DFT results

Q: What does r²SCAN give for GaNiLu (Pnma) (DFT-r2SCAN optimised structure, b0 < a0 < c0)?
A: The ρ₀λ product along a (constant mean free path approximation) is 13.0 ×10⁻¹⁶ Ω m², the ρλ along the b axis at constant λ is 11.3 ×10⁻¹⁶ Ω m², the ρ₀λ product along c (constant mean free path approximation) is 24.5 ×10⁻¹⁶ Ω m² and the ρ0λ from the directionally averaged conductivity in the constant-mean-free-path approximation is 14.5 ×10⁻¹⁶ Ω m².

Task: estimate the r2SCAN with spin–orbit coupling result for ZnNi2La2 (Immm) (relaxed using the r2SCAN functional, a the shortest axis and c the longest).
Answer: ρ₀λ product along a (constant mean free path approximation) 12.7 ×10⁻¹⁶ Ω m², ρλ along the b axis at constant λ 15.0 ×10⁻¹⁶ Ω m², ρ₀λ product along c (constant mean free path approximation) 25.4 ×10⁻¹⁶ Ω m² and ρ0λ from the directionally averaged conductivity in the constant-mean-free-path approximation 16.2 ×10⁻¹⁶ Ω m²